Formula & System & Functional & Remark & Core-level W 4f7/2 binding energy (from the Fermi level, calibrated to one measured line) [eV] & Core-level W 4f7/2 binding-energy shift (relative to the substrate's own line) [eV] \\
\hline
bare W(110) & surface W atom (bonded to 10 W, and to W of the adsorbate; level with the adsorbate-free surface's top heavy atom; one of 2 alike) beside reacted WOCl4 (split into ClOW (on W) and 3 × Cl (on W)), coverage 0.88 per nm² & PBEsol ΔSCF on r2SCAN+rVV10 geometries & its lab check passed, but had no case like this; other products may be lower & 31.03 & -0.36 \\